W(110) with adsorbed CF4 and no other surface species or termination layer, molecular adsorption, coverage 0.88 nm⁻² by r2SCAN+rVV10 → shortest nonbonded F···W distance between adsorbate F and surface W 3.40 Å, maximum adsorption-induced C–F bond length change -0.003 Å
amorphous InGaZnO4, In atom (bonded to 4 O and 1 H; to 5 O without the defect; 1.96 Å from the defect) at interstitial H (charge -1; as H on metal; nearest metals Zn at 1.6 Å, In at 2.0 Å, Zn at 2.5 Å, Zn at 2.5 Å and Ga at 3.0 Å) by HSE06 on r2SCAN geometries (remark: such values missed their lab check, which had only other elements; a learned potential made the glass; usually not the lowest form at this charge) → ¹¹⁵In quadrupolar coupling constant C_Q 272 MHz
monoclinic (P21/c) ZrO2 with In on 3.12% of the cation sites and Ta on 3.12% of the cation sites, stress-free, one quasi-random Zr30InTaO64 cell by LDA (remark: not checked against measurements) → average high-frequency dielectric constant ε_∞ 5.31
elemental silicon (Si), C–Zn defect pair (C_i–Zn_Si), charge -1, spin 1/2, about C2v symmetry, nucleus: Si with 1 C at 1.80 Å and 3 Si at 2.33 to 2.46 Å, 1.8 Å from the atom with the most spin, mean of 2 alike by r2SCAN on HSE06 geometries (remark: a lower, rearranged state exists; the isotropic part lacks core polarization) → Fermi-contact hyperfine coupling a for silicon-29 32.8 MHz, axial component b of the ²⁹Si hyperfine tensor (A∥ = a + 2b) -0.76 MHz
FSG (SiOF) with 7 at.% F (modeled as Si36F8O68), reaction Si-F + HBr → Si-Br + HF of one molecule with one Si-F bond, at one 1.58 Å Si–F bond selected for a low transition-state energy, attacked Si coordinated by 1 F and 3 O, leaving F by 1 Si by rev-vdW-DF2 on r2SCAN+rVV10 geometries (remark: not checked against measurements; the glass is a bond-switching model) → initial-state energy (molecule next to the bond) referenced to the free gas and the bare glass -0.41 eV
single gas-phase pair of neutral Li and C atoms, energies in the center-of-mass system, classical scattering by the repulsive branch of the lowest state identified by scalar-relativistic CCSD(T) (remark: not checked against measurements) → cross section for momentum transfer at an energy of 100 eV 0.749 Å², cross section for momentum transfer at an energy of 300 eV 0.323 Å², cross section for momentum transfer at an energy of 1000 eV 0.101 Å², cross section for momentum transfer at an energy of 3000 eV 0.0260 Å²
amorphous In-Ga-Zn oxide (In:Ga:Zn = 1:3:6), O atom (bonded to 1 Ga and 2 Zn; 3.47 Å from the defect) at interstitial H (charge -1; as H on metal; nearest metals Ga at 1.6 Å, In at 2.4 Å, Zn at 2.9 Å, Ga at 2.9 Å and Ga at 3.0 Å) by HSE06 on r2SCAN geometries (remark: such values missed their lab check; a learned potential made the glass; usually not the lowest form at this charge) → oxygen-17 quadrupolar coupling C_Q 4.98 MHz
a free-standing (001) film of 6 cation layers cut from antipolar orthorhombic (Pbca) HfO2, indexed on a 10.0 × 5.2 × 5.0 Å cell, with 2 H2O taken up on each face per 52 Å² cell by r2SCAN+rVV10 (remark: this method missed its lab check) → surface formation energy (mean of both faces, relative to the crystal and free H2O at 0 K) 1.01 J m-2, ΔE_ads per H2O vs. the bare slab (exothermic if negative) -1.955 eV
an extra Zn atom in amorphous SiO2 with one OH group to six Si, charge +2, Fermi level at mid-gap, mean over cells' lowest sites by r2SCAN+rVV10 on r2SCAN geometries (remark: not checked against measurements; the glass is a bond-switching model) → E_sol (ref. bulk Zn) 1.85 eV, E_sol vs. isolated Zn atom 0.16 eV
O_i in a-In-Ga-Zn-O (In:Ga:Zn = 1:3:2), charge 0, as a peroxide ion, with O bonded to Zn at 1.98 Å, Zn at 2.07 Å, and O bonded to Ga at 1.85 Å, Ga at 2.13 Å by r²SCAN (remark: a learned potential made the glass) → O–O bond distance 1.492 Å, highest harmonic vibrational frequency of the defect atoms (host fixed) 870 cm⁻¹, mean atoms-in-molecules (AIM) charge of that oxygen -0.71 e
anatase-type TiO2 with Hf occupying 1 of the Ti sites in 8 formula units, P-42m film, (001) orientation, biaxial strain of 0%, a ≤ b along the ideal anatase axes by LDA (remark: not checked against measurements) → cell length a 3.767 Å, lattice parameter b 3.767 Å, length of lattice vector c 9.617 Å, V/Z 34.12 Å^3
reaction Ir(EtCp)(cod)* → Ir(cyclo[CCH2CH2CHCHCH2CH2CH])(EtCp)* + H* on Ir(111) precovered with 5.6 NH per nm², 1.61 nm² cell, cod: 1,5-cyclooctadiene by optB88-vdW//rev-vdW-DF2 (remark: the same calculation in rev-vdW-DF2 missed its lab check on clean surfaces' barriers; the layer has a lower arrangement that the search missed; the layer rearranges into a higher form than its reference, and a lower one may exist; the search may have missed a lower arrangement of the layer; it binds differently on the clean surface) → difference in gas-referenced transition-state energy between the covered and clean surfaces (covered − clean) 0.93 eV
the gas-phase reaction ZrCl4(SMe2) → ZrCl4 + Me2S by ωB97M-V//PBE0-D3(BJ) (remark: not checked against measurements) → bond dissociation enthalpy, ΔH_298 74.4 kJ/mol, G(products) − G(reactants) at 298 K and 1 bar 29 kJ/mol, G(products) − G(reactants) at 500 K and 1 bar -3 kJ/mol, G(products) − G(reactants) at 700 K and 1 bar -34 kJ/mol
cubic elemental silver (Ag) (space group Fm-3m, No. 225), free-standing 2.37 nm thick (111) film, 10 monolayers, 300 K, transport along [10-1] by PBEsol + non-self-consistent spin-orbit coupling on rescaled r2SCAN geometries (remark: not checked against measurements) → ballistic conductance per unit width 27.7 G₀/nm, specific ballistic conductance G_b/A 0.917 ×10¹⁵ S/m², specific ballistic conductance (G/A) divided by its bulk value 0.992, ratio of electrical conductivity to that of the bulk for a common constant relaxation time 0.944
Cu(111) (clean surface), reaction [C4H6O2]H* + RuO4 → [C4H6O2]ORuO2(OH)* at a full inhibitor layer of butanoic acid (bound by nPrCOOH → C4H7O2* + ½ H2; 6.1 per nm²), lateral cell area 1.48 nm², under 10 Pa of gas by transition-state theory on optB88-vdW//r2SCAN+rVV10 (remark: not checked against measurements; an unconfirmed saddle; the adsorbed precursor is ionized, so this holds only at about one per cell; with estimated vibrations) → E_a(from adsorbed state, 250 °C) in the Arrhenius rate law 1.19 eV, common logarithm of the forward reaction rate coefficient (per second, from the adsorbed state) at 250 °C 0.1
reaction Me-amd* + HI* → HMe-amd* + I* on Rh(111), HMe-amd: N,N'-dimethylacetamidine, Me-amd: N,N'-dimethylacetamidinate by optB88-vdW//rev-vdW-DF2 (remark: not checked against measurements) → reaction energy E_rxn, non-interacting separate adsorbates -1.86 eV
a-Al2O3 with an OH site density of 7.2 sites/nm², reaction O-H* + Ru(chd)(CO)3 → O-Ru(CO)3(chd·H)* (Ru(chd)(CO)3 = tricarbonyl(1,3-cyclohexadiene)ruthenium), simulation cell cross-section 1.11 nm² by r2SCAN+rVV10 (remark: one patch of a glass that a learned potential made; the slab has a lower form) → d_TS(H–C) of the bond formed in the reaction 1.23 Å, d_TS(Ru–O) of the bond formed in the reaction 3.18 Å, d_TS(O–H) of the bond cleaved in the reaction 1.75 Å, minimum possible magnitude of the transition state's imaginary frequency 53 cm⁻¹
Ga–As bond cleavage in Ga(OH)2(H2O)-AsH2 (a cluster model of GaAs) by OH⁻ in aqueous solution, 1 further explicit water, etchant at 1 mol/L, hydrolysis by ωB97M-V/C-PCM//B3LYP-D4 (remark: this method missed its lab check; the metal has fewer neighbors than in many solids, so may react far more easily than its film; the metal may hold too few waters; with so few waters the separated reactants lie too high, so the etchant seems too reactive; ωB97M-V's barriers on metals are below measured ones) → Δ‡G at 25 °C (greatest increase from the reactants or any preceding local minimum) 86.5 kJ/mol, log10 of the Eyring rate constant per bond (s⁻¹) at 25 °C and 1 M etchant -2.4
non-crystalline In–Ga–Zn oxide with [In]:[Ga]:[Zn] = 1:2:1, O atom (neighbours Ga at 1.81 Å (which has 4 O), Zn at 1.95 Å (4 O), In at 2.28 Å (4 O); 3.19 Å from the defect) at an O vacancy (charge 0; the missing O was bonded to 1 In and 2 Ga; nearest metals Ga at 1.4 Å, In at 1.7 Å, Ga at 2.9 Å, Zn at 3.3 Å and Ga at 3.4 Å), spectrum broadened by 1 eV, photon energies calibrated using the experimental ZnO peak by r2SCAN with a full core hole (remark: such values missed their lab check; a learned potential made the glass) → oxygen K-edge XAS onset (0.25 Mb cross-section threshold) 531.42 eV, E_centroid (O K-edge XAS, 528–548 eV) 538.34 eV, E_peak (O K-edge XAS, peak 1 of 2) 537.0 eV, photon energy of O K-edge absorption peak 2 of 2 545.5 eV
gaseous SbMe(SMe), name: (methanethiolato)(methyl)antimony by ωB97M-V//ωB97X-D3(BJ) (remark: not checked against measurements) → adiabatic electron affinity (EA_a) 1.30 eV
Ru(acac)3 on the H-covered Ru(0001) surface (H coverage 5.0 nm⁻²), 1.59 nm² cell, acac: acetylacetonate by rev-vdW-DF2 (remark: this method missed its lab check on clean surfaces; the search may have missed a lower arrangement of the layer) → binding energy to the surface (negative if bound) -2.94 eV, adsorption energy penalty vs. the clean surface (positive = weaker binding) 0.21 eV
gas-phase reaction CH3C(CH3)C(CH3)CH3 → CH3C(CH2)C(CH3)CH3 + H by RPBE//PBE0-D3(BJ) (remark: not checked against measurements) → ΔH_298K of reaction 328.1 kJ/mol
pristine monoclinic ZrO2(-111), F atom (bonded to Zr of the surface) of reacted ClF3 (split into ClF (on O and Zr) and 2 × F (on Zr)), θ = 0.75 nm⁻² by HSE06 ΔSCF on r2SCAN+rVV10 geometries (remark: not checked against measurements; other products may be lower) → core-level shift (CLS) of F 1s with respect to the mean over the distinct F atoms bound to Cl in the free ClF3 molecule -4.45 eV
rhombohedral Li5Tl2 (space group R-3m, No. 166), r2SCAN-optimized geometry by HSE06 + Boltzmann transport with a constant mean free path (remark: the same calculation in r2SCAN missed its lab check) → n_H(295 K) from the magnitude of the mean Hall coefficient 6.14 ×10²² cm⁻³, carrier Hall mobility normalised to a mean free path of 1 nm at 295 K 0.795 cm2/V·s
Cl substituting for Si at the coincidence interface of tetragonal MoSi2(110) with β-Si3N4(0001), substitutional solute on the Si sublattice at 3.3 Å from the interfacial plane, 0.53 nm² per solute, 3:1 supercell matching, rotation 29.9°, in-plane strain in Si3N4 of 3.1% and 2.8% by r²SCAN (remark: not checked against measurements; an idealized interface, with no sites tried inside the Si3N4) → segregation energy from substitutional solution in the MoSi2 bulk (negative when the solute is bound) -1.81 eV
MgO (space group Fm-3m), Li on Mg's site, charge -1 by r²SCAN → off-center displacement of Li 0.00 Å
gas-phase ligand exchange Pt(MeCp)(CH3)3 + Si2H6 → PtH(MeCp)(CH3)2 + CH3SiH2SiH3 by PBE0-D3(BJ)//ωB97X-D3(BJ) (remark: not checked against measurements) → 298 K reaction enthalpy -55.0 kJ/mol
bare cubic TaN(100), distorted, surface Ta atom (bonded to 5 N, and to N of the adsorbate; 0.6 Å below the adsorbate-free surface's top heavy atom) beside intact adsorbed SiMe3(NMe2), coverage 0.65 per nm² by r2SCAN ΔSCF on r2SCAN+rVV10 geometries (remark: its lab check passed, but had no case like this; the thin slab distorts; the surface is metastable, as it has a lower form; the slab is probably too thin, so it may be 0.4 eV off; its calibration, in a metal, may not carry over; at best metastable, as a reacted form is lower) → binding energy of the Ta 4f7/2 photoemission line (zero at the Fermi level, calibrated using one measured line) 24.03 eV
clean TiN(100) surface, reaction triazole → C2H3N3* (with its ring open; triazole = 1,2,4-triazole), simulation cell cross-section 1.16 nm² by r2SCAN+rVV10 (remark: this method missed its lab check on barriers) → activation energy from the adsorbed state 1.18 eV, energy of the transition state with respect to the separated reactants 0.03 eV
Zr grown pseudomorphically on the clean (100) surface of cubic TaN by RPBE (remark: the same calculation in r2SCAN+rVV10 missed its lab check on wetting; includes a change of the substrate itself; a soft, vacancy-free slab, unlike the real crystal; the slab's layers can slide, which moves energies by 0.2 eV) → energy per atom to add ML 3, referenced to strain-free bulk metal -0.15 eV
the reaction CH2NC* → CH2* + CN* on Al/Rh-terminated RhAl(110) by RPBE//rev-vdW-DF2 → reaction barrier measured from the adsorbed reactant 0.63 eV
the aqueous cleavage of the Si-N bond of SiF3-NHSiH3 (a cluster model of silicon nitride) by HF with HCl, 3 further explicit waters, etchant at 1 mol/L, its parts already together, associative path by DLPNO-CCSD(T)/CBS//B3LYP-D4 plus ωB97M-V/SMD solvation (remark: this method missed its lab check; the change with temperature is unreliable; ωB97M-V's Si-N barriers are far below those from measured etch rates) → log10(k_Eyring/s⁻¹) per bond at 80 °C with 1 mol/L pre-associated etchant 3.8